DFT (r2SCAN) predicts that Os3RuK2O12 (C2) has a ruthenium 4d density of states at the Fermi energy per eV per ruthenium atom of 0.51, an osmium 5d density of states at the Fermi energy per eV per osmium atom of 0.62 and an oxygen 2p density of states at the Fermi energy per eV per oxygen atom of 0.18.
r2SCAN+rVV10 predicts that BiBa4P (P4/mmm) has a barium 5d density of states at the Fermi energy per eV per barium atom of 0.60, a bismuth 6s density of states at the Fermi energy per eV per bismuth atom of 0.019, a bismuth 6p density of states at the Fermi energy per eV per bismuth atom of 0.083 and a phosphorus 3p density of states at the Fermi energy per eV per phosphorus atom of 0.068.